## Hf2GeSiO8 (I-4)
DFT (PBEsol) results
calculated band gap: 4.5 eV